First-principles data

[DFT-HSE06] hexagonal GaN, Ge–vacancy complex (Ge_Ga–V_N), net spin 1 μB at charge +1 and 0 μB at charge 0 (remark: such barriers missed their lab check, and real ones can be far lower): classical activation energy for electron capture at charge +1, from the CC diagram = 0.01 eV, Marcus barrier for electron capture in charge state +1 = 0.01 eV, classical hole capture barrier at charge 0 from the configuration coordinate diagram = 1.80 eV, Marcus barrier for valence-band hole capture by the 0 charge state = 1.49 eV
[HISS] c-In2O3, Zn–vacancy complex (Zn_In–V_In), on the In site with 6 O neighbours at a mean 2.18 Å and the In site with 6 O neighbours at a mean 2.19 Å, net spin 2 μB at charge 0 and 1 μB at charge -1 (remark: a lower electronic state was found; the host also self-traps holes; from an extrapolated curve; such barriers missed their lab check, and real ones can be far lower): classical hole capture barrier at charge -1 from the configuration coordinate diagram = 0.03 eV
[HISS] rutile SnO2, Sn-site Os (Os_Sn), net spin 2 μB at charge +2 and 3 μB at charge +1, in a metastable form at charge +2 (remark: such barriers missed their lab check, and real ones can be far lower): classical activation energy for electron capture at charge +2, from the CC diagram = 0.95 eV, Marcus barrier for electron capture in charge state +2 = 1.13 eV, Marcus barrier for valence-band hole capture by the +1 charge state = 0.00 eV
[DFT-HSE06] diamond cubic Si (Fd-3m, cubic), C–C complex (C_Si–C_Si), net spin 1 μB at charge -1 and 0 μB at charge -2 (remark: the pair isn't bound at some charges; from an extrapolated curve; such barriers missed their lab check, and real ones can be far lower): classical hole capture barrier at charge -2 from the configuration coordinate diagram = 2.48 eV
[DD-r2SCAN] 4H-SiC (P63mc), vacancy of Si next to interstitial F, on the hexagonal site of Si, net spin 0 μB at charge +1 and 1 μB at charge 0 (remark: the same atoms are lower as another defect; the spin is unsure; such barriers missed their lab check, and real ones can be far lower): classical hole capture barrier at charge 0 from the configuration coordinate diagram = 0.00 eV, Marcus barrier for valence-band hole capture by the 0 charge state = 0.00 eV
[DFT-r2SCAN] cubic Y2O3, O self-interstitial (O_i), net spin 1 μB at charge +1 and 0 μB at charge 0 (remark: the host also self-traps holes; from an extrapolated curve; such barriers missed their lab check, and real ones can be far lower): classical hole capture barrier at charge 0 from the configuration coordinate diagram = 0.21 eV, Marcus barrier for valence-band hole capture by the 0 charge state = 0.22 eV
[DFT-HSE06] beta-Si3N4, Si-site Tc (Tc_Si), net spin 2 μB at charge +1 and 1 μB at charge 0 (remark: such barriers missed their lab check, and real ones can be far lower): classical hole capture barrier at charge 0 from the configuration coordinate diagram = 0.53 eV, Marcus barrier for valence-band hole capture by the 0 charge state = 0.49 eV
[HISS] ordered Hf0.5Zr0.5O2 (Pc, monoclinic), Al–H complex (Al_Zr–H_i), net spin 0 μB at charge 0 and 1 μB at charge -1 (remark: one charge is never the lowest (negative U); such barriers missed their lab check, and real ones can be far lower): classical activation energy for electron capture at charge 0, from the CC diagram = 0.09 eV
[DFT-HSE06] rutile GeO2, Ge-site Au (Au_Ge), net spin 1 μB at charge 0 and 2 μB at charge -1 (remark: from an extrapolated curve; such barriers missed their lab check, and real ones can be far lower): classical hole capture barrier at charge -1 from the configuration coordinate diagram = 0.56 eV
[DFT-HSE06] monoclinic HfO2 (P21/c), C on O's site next to La on Hf's site, on the O site with 3 Hf neighbours at a mean 2.08 Å, net spin 1 μB at charge +2 and 2 μB at charge +1, in a metastable form at charge +1 (remark: it has rearranged away from the named sites; one charge is never the lowest (negative U); such barriers missed their lab check, and real ones can be far lower): classical activation energy for electron capture at charge +2, from the CC diagram = 0.12 eV, Marcus barrier for electron capture in charge state +2 = 0.10 eV
[DD-r2SCAN] anatase TiO2 (I4_1/amd, tetragonal), Ti vacancy (V_Ti), net spin 1 μB at charge -1 and 0 μB at charge -2, in a metastable form at charge -1 (remark: one charge is never the lowest (negative U); the carrier changes its orbital on the way; the host also self-traps holes; from an extrapolated curve; such barriers missed their lab check, and real ones can be far lower): classical hole capture barrier at charge -2 from the configuration coordinate diagram = 0.02 eV
[HISS] alpha-Al2O3 (R-3c), Hg on Al's site, net spin 0 μB at charge -1 and 1 μB at charge -2 (remark: such barriers missed their lab check, and real ones can be far lower): classical activation energy for electron capture at charge -1, from the CC diagram = 0.01 eV, Marcus barrier for electron capture in charge state -1 = 0.01 eV
[DD-r2SCAN] zinc-blende GaAs (F-43m, cubic), Ga-site Au (Au_Ga), net spin 3 μB at charge +1 and 2 μB at charge 0 (remark: the spin is unsure; such barriers missed their lab check, and real ones can be far lower): classical hole capture barrier at charge 0 from the configuration coordinate diagram = 0.03 eV, Marcus barrier for valence-band hole capture by the 0 charge state = 0.03 eV
[DFT-HSE06] ZnGaInO4 (P2/m, monoclinic), Si–F complex (Si_Ga–F_i), with its cations ordered, net spin 2 μB at charge +2 and 1 μB at charge +1 (remark: the same atoms are lower as another defect; the pair isn't bound at some charges; from an extrapolated curve; such barriers missed their lab check, and real ones can be far lower): classical activation energy for electron capture at charge +2, from the CC diagram = 0.43 eV, Marcus barrier for electron capture in charge state +2 = 0.62 eV, Marcus barrier for valence-band hole capture by the +1 charge state = 0.21 eV
[DFT-HSE06] α-quartz SiO2 (P3_221, trigonal), S–Zr complex (S_O–Zr_Si), net spin 0 μB at charge 0 and 1 μB at charge -1 (remark: such barriers missed their lab check, and real ones can be far lower): classical activation energy for electron capture at charge 0, from the CC diagram = 0.04 eV, Marcus barrier for electron capture in charge state 0 = 0.04 eV
[HISS] wurtzite AlN (P63mc), Mg on Al's site next to interstitial H, net spin 1 μB at charge -1 and 0 μB at charge -2 (remark: one charge is never the lowest (negative U); the pair isn't bound at some charges; from an extrapolated curve; such barriers missed their lab check, and real ones can be far lower): classical hole capture barrier at charge -2 from the configuration coordinate diagram = 1.29 eV